Calculated properties

[r2SCAN] TaW2N3 (space group P4/mmm, #123): bulk elastic modulus = 348 GPa
[MACE-MPA-0 (machine-learned potential)] ZnTiTa (space group P4/nmm, #129): bulk elastic modulus = 108 GPa